orthorhombic Zr2Al3 [Fdd2] was studied in optB88-vdW//rev-vdW-DF2 (remark: not checked against measurements), where its Gibbs formation energy at 200 °C, harmonic phonons equals -0.497 eV per atom, its Gibbs formation energy at 300 °C, harmonic phonons equals -0.491 eV per atom and its Gibbs formation energy at 400 °C, harmonic phonons equals -0.485 eV per atom.